Calculated properties

formula & symmetry & case & theory & remark & strain energy per atom [meV atom⁻¹] \\
\hline
trigonal intermetallic Ag3Cu4Al3 & P3m1, #156 & (0001) plane strained biaxially by +3% & GGA-PBEsol & doubtful & 12.58 \\